{"compound": "La–Si co-doped polar o-phase HfO2 (Pca2_1) with La on 12.5% and Si on 6.25% of cation sites, compensated by vacancies on 3.12% of O sites", "system": "fully relaxed (zero stress), one Hf26La4Si2O62 SQS realization, single ferroelectric domain, Voigt axes 1 ∥ long lattice vector and 3 ∥ P counted from fluorite", "method": "DFT-LDA", "remark": "not checked against measurements", "C44 [GPa]": 42, "C55 [GPa]": 50, "C66 [GPa]": 80}